First-principles data

| Crystal | Space group | System | Functional | Remark | Result |
|---|---|---|---|---|---|
| antiperovskite Sr3SnO | - | shear strain of +1.5% between the [110] and [001] directions | MACE-MPA-0+D3(BJ) (machine-learned potential) | - | E_strain 0.825 meV/atom; shear stress 0.663 GPa |
| Bi1 Cs1 S1 Se1 | R3m | -0.8% equibiaxial strain in (0001) | GGA-PBEsol | - | E_strain 0.807 meV/atom; average in-plane normal stress (+ tensile, − compressive) -0.522 GPa |
| Cd3 Hg1 Se4 | Pm | -3.6% equibiaxial strain in (100), other strain components zero | r²SCAN | doubtful | E_strain 30.69 meV/atom |
| elemental tin (Sn) | Cmcm | -1.5% equibiaxial strain in (001) | r²SCAN | - | E_strain 4.821 meV/atom; average in-plane normal stress (+ tensile, − compressive) -1.367 GPa |
| Al2 Co3 | P4/mmm | +1% equibiaxial strain in (001) | GGA-PBEsol | - | E_strain 1.520 meV/atom; average in-plane normal stress (+ tensile, − compressive) 1.862 GPa |
| S1 Sb1 | P-3m1 | -0.5% equibiaxial strain in (0001) | rVV10 | - | E_strain 0.364 meV/atom; average in-plane normal stress (+ tensile, − compressive) -0.443 GPa |
| Br4 Ga1 Hg1 | P-1 | +4.5% equibiaxial strain in (001) | rev-vdW-DF2 | - | E_strain 6.150 meV/atom; average in-plane normal stress (+ tensile, − compressive) 0.654 GPa |
| C6H2F4O2 | P2_1/c | +2% equibiaxial strain in (010) | rVV10 | - | E_strain 0.975 meV/atom; average in-plane normal stress (+ tensile, − compressive) 0.736 GPa |
| As2SO2 | C2 | +1.5% biaxial strain in the (001) plane | PET-MAD-S 1.6+D3(BJ) (machine-learned potential) | - | E_strain 2.123 meV/atom; average in-plane normal stress (+ tensile, − compressive) 1.131 GPa |
| Co1 Rh3 Ru4 | Pm | -0.8% equibiaxial strain in (001) | MACE-MPA-0 (machine-learned potential) | - | E_strain 3.615 meV/atom; average in-plane normal stress (+ tensile, − compressive) -5.411 GPa |
| Bi1 In4 P2 Sb1 | Pmm2 | -1% uniaxial deformation along [100] | PBEsol+D3(BJ) | - | E_strain 0.598 meV/atom; uniaxial stress σ (positive in tension) -0.683 GPa |
| Pb2SSe | - | sheet, -0.8% biaxial strain in its plane | CHGNet 0.3.0 (machine-learned potential) | - | E_strain 0.587 meV/atom; average in-plane stress σ_2D (+ tensile, − compressive) -0.265 N/m |
| Al1 Ga1 In2 Sb4 | Amm2 | -0.5% equibiaxial strain in (001) | r²SCAN | - | E_strain 0.386 meV/atom; average in-plane normal stress (+ tensile, − compressive) -0.381 GPa |
| Mg4 Se5 Sn1 | R-3m | shear strain of +2.25% between the [0001] and [11-20] directions | SevenNet-l3i5 (machine-learned potential) | - | E_strain 1.118 meV/atom; shear stress 0.714 GPa |
| MgPb4SSe4 | I4/m | -1% biaxial strain in the (001) plane | PET-OMAD-S (machine-learned potential) | - | E_strain 2.372 meV/atom; average in-plane normal stress (+ tensile, − compressive) -1.487 GPa |
| In3GaPAs3 | P3m1 | +1.5% biaxial strain in the (0001) plane, other dimensions held | r²SCAN | - | E_strain 5.293 meV/atom; average in-plane normal stress (+ tensile, − compressive) 2.126 GPa |
| Ga4 N1 P3 | P3m1 | -1% uniaxial deformation along [1-100] | MACE-MPA-0 (machine-learned potential) | - | E_strain 0.580 meV/atom; uniaxial stress σ (positive in tension) -1.012 GPa |
| Cu2Sb-type MnAlGe | P4/nmm | -1% uniaxial strain along [100] | HSE | doubtful | E_strain 0.593 meV/atom; uniaxial stress σ (positive in tension) -1.269 GPa |
| Ir1 Mo1 | Pnma | -3% uniaxial deformation along [001] | PET-OMAD-S (machine-learned potential) | - | E_strain 16.94 meV/atom; uniaxial stress σ (positive in tension) -13.22 GPa |
| CrAl3 | I4/mmm | -2% uniaxial strain along [001] | DFT-LDA | not the ground state | E_strain 3.033 meV/atom; uniaxial stress σ (positive in tension) -3.359 GPa |
| Al2 Ir2 Mn1 Pd1 Ti2 | P-4m2 | +2.4% equibiaxial strain in (001) | MACE-MPA-0 (machine-learned potential) | - | E_strain 4.266 meV/atom; average in-plane normal stress (+ tensile, − compressive) 2.010 GPa |
| N1 Nb1 Ta1 | Cm | +1.5% equibiaxial strain in (001), other strain components zero | PET-OMAD-S (machine-learned potential) | - | E_strain 9.658 meV/atom; average in-plane normal stress (+ tensile, − compressive) 7.599 GPa |
| ZrPtAl | P-62m | -3% uniaxial strain along [1-100], other dimensions held | CHGNet 0.3.0 (machine-learned potential) | - | E_strain 8.280 meV/atom; uniaxial stress σ (positive in tension) -5.332 GPa |
| Lu1 Nb1 Se4 | C2/c | +1% equibiaxial strain in (001), other strain components zero | PET-OMat-S (machine-learned potential) | - | E_strain 1.666 meV/atom; average in-plane normal stress (+ tensile, − compressive) 1.074 GPa |